| crystal | space group | system | functional | V/N [Å3/atom] |
|---|---|---|---|---|
| NbIrCuAl | P42/mmc | - | r2SCAN meta-GGA | 14.7 |
| Zr27O49 | P3m1 | ε_biax = +0.8% in the (11-20) plane | DFT (PBEsol) | 11.5 |